{"compound": "Ni5GeTe2", "space_group": "I4/mmm", "method": "r2SCAN", "energy of formation [eV/atom]": -0.11}
{"compound": "NaPdVO4", "space_group": "P4122", "method": "r2SCAN", "energy of formation [eV/atom]": -1.85}